Computed values

| Compound | Symmetry | System | Method | Remark | Result |
|---|---|---|---|---|---|
| WMo3S3Se5 | P1 | neutral Se vacancy (site 1 of 5), 24-atom cell | r²SCAN0 | - | calculated max. energy gap near E_F 1.369 eV; calculated E_gap (HOMO-LUMO) 1.369 eV |
| tetragonal SiSn (001) | P4₃22, tetragonal | hydrogen-terminated film, 5.9 Å thick | LAK | - | ionization energy 5.39 eV |
| hexagonal Pt₃In₂ | P6₃/mmc, hexagonal | Be replacing Pt (BePt), 1 out of 24 | r2SCAN meta-GGA | doubtful | substitutional energy 0.54 eV |
| hexagonal magnesium diboride | - | Bi replacing Mg (BiMg), 1 out of 8 | r2SCAN meta-GGA | - | a-axis length 3.101 Å; lattice constant c 3.618 Å; doped-site bond distance d_avg, averaged over the 12 nearest neighbours 2.630 Å; lattice volume change on a per-atom basis 5.290 % |
| orthorhombic Rb₂LiAs (010) | Cmcm, orthorhombic | 12.3 Å thick | r2SCAN meta-GGA | - | calculated bandgap energy 0.00 eV |
| RbLi2InCl6 | R-3 | - | DFT (PBEsol) | - | Voigt–Reuss–Hill shear modulus 8.34 GPa; polycrystalline Young's modulus (Hill) 21.34 GPa; elastic stiffness c11 35.93 GPa; elastic stiffness c12 11.45 GPa; elastic stiffness c13 7.23 GPa |
| hexagonal Zr₄C₂SbS (11-20) | P-6m2, hexagonal | 6.8 Å thick | vdW-DF2 | doubtful: it includes the strain energy of another functional's geometry | surface energy γ 1.61 J m-2 |
| tetragonal Cs₄KCuO₂Se | P4/mmm, tetragonal | I replacing Se (ISe), 1 out of 4 | HSE06 hybrid DFT | doubtful | total spin moment per cell 1 μB |
| monoclinic magnesium pyrovanadate (Mg₂V₂O₇) | C2/c, monoclinic | neutral O vacancy defect (Va(O)) (site 3 of 4), 44-atom host supercell | HSEsol | doubtful: the result may have an error that comes from the set-up or the analysis | largest on-site spin moment 1.154 μB |
| YScAu2Ge2 | P3m1 | (11-20) surface, 8.7 Å film | rev-vdW-DF2 | doubtful | work function φ 4.21 eV |
| Ca2PtAu | Amm2 | La substituting for Ca (next to 4 Au and 3 Pt), 1 in 12 | HSE06 hybrid DFT | - | DOS within ~0.4 eV of E_F 0.333 states/eV per atom |
| monoclinic Al₈N₄AsP₃ | Cm, monoclinic | - | SevenNet-l3i5 (machine-learned potential) | - | heat of formation -0.73 eV/atom |
| trigonal CdZnTe₂ | P3m1, trigonal | - | HSE06 hybrid DFT | - | a-axis length 4.478 Å; lattice constant c 7.400 Å |
| orthorhombic Ta₂InSe₂S₂ (100) | Imm2, orthorhombic | 5.1 Å thick | DFT-LDA | - | DOS within ~0.2 eV of E_F 0.425 states/eV per atom |
| rhombohedral Cu₆Zn | R-3, rhombohedral | - | r2SCAN meta-GGA | - | a-axis length 6.742 Å; lattice constant c 6.243 Å; D_calc 9.053 g/cc; average nearest-neighbor distance 2.534 Å; minimum interatomic distance 2.531 Å |
| zinc-blende MgSe | F-43m | Mo substituting for Mg, 1 in 27 | PET-OMat-S (machine-learned potential) | - | substitutional energy 4.53 eV |
| hexagonal Ti₃Cu₄Si₂ (10-10) | P-62m, hexagonal | 20.9 Å thick | AM05 | doubtful: it includes the strain energy of another functional's geometry | surface energy γ 2.62 J m-2 |
| trigonal molybdenum phosphide (MoP) | P3m1, trigonal | Zr replacing Mo (ZrMo), 1 out of 18 | r²SCAN+SOC | doubtful: it includes the strain energy of another functional's geometry | substitutional energy -0.82 eV |
| Ir5Al | Cmmm | Ag substituting for Ir (site 1 of 3), 1 in 30 | PET-OMat-S (machine-learned potential) | - | substitutional energy 1.12 eV |
| TiTa2Nb5 | I4/mmm | neutral Nb vacancy (next to 8 Nb), 32-atom cell, from the pure elements | HSE06 hybrid DFT | doubtful: it includes the strain energy of another functional's geometry | E_f 2.97 eV |
| NbW3Si8 | P4/mmm | As substituting for Si (site 4 of 4), 1 in 32 | DFT (PBEsol) | - | substitutional energy 0.32 eV |
| BeCuGaSe3 | Cm | (010) surface, 7.7 Å film | PBEsol+U | - | ionization energy 5.55 eV |
| SrCuZn2Ga | Imm2 | (100) surface, 8.5 Å film | r2SCAN meta-GGA | - | surface energy γ 0.95 J m-2 |
| trigonal Ta₅W₂CN₆ | P3m1, trigonal | - | BLYP | - | DOS within ~0.4 eV of E_F 0.308 states/eV per atom |
| orthorhombic CaGaAlS₄ | Cmcm, orthorhombic | neutral S self-interstitial (Sᵢ), 56-atom host supercell | rev-vdW-DF2 | - | calculated max. energy gap near E_F 1.693 eV; calculated E_gap (HOMO-LUMO) 1.693 eV |
| monoclinic Nb₈V₂Mo | C2/m, monoclinic | - | HSE06 hybrid DFT | - | DOS within ~0.4 eV of E_F 1.034 states/eV per atom |
| tetragonal Hf₂TiGa₂ | P4/mbm, tetragonal | - | DFT (PBEsol) | - | DOS within ~0.2 eV of E_F 1.083 states/eV per atom; near-E_F spin polarization -4.64 %; Voigt–Reuss–Hill shear modulus 82.35 GPa; polycrystalline Young's modulus (Hill) 204.3 GPa; elastic stiffness c11 233.3 GPa; elastic stiffness c12 71.93 GPa |
| rhombohedral CdInSbS (11-20) | R3m, rhombohedral | 4.4 Å thick | r2SCAN meta-GGA | - | electron affinity 3.29 eV |
| HfRuCoAl | F-43m | Sn substituting for Al, 1 in 8 | r2SCAN meta-GGA | - | DOS within ~0.4 eV of E_F 0.366 states/eV per atom |
| MgAc2O4 | I4/mmm | neutral O vacancy (next to 2 Mg), 35-atom cell | DFT-LDA | - | calculated max. energy gap near E_F 2.068 eV; calculated E_gap (HOMO-LUMO) 0.462 eV |
| V4Rh4Co | I4/mmm | - | HISS | - | DOS within ~0.4 eV of E_F 0.603 states/eV per atom |
| rhombohedral CdAl₄P₄Se | R3m, rhombohedral | neutral Al vacancy defect (VAl) (site 4 of 4), 40-atom host supercell | r²SCAN+D3(BJ)-ATM | - | total spin moment per cell 1 μB; largest on-site spin moment 0.168 μB |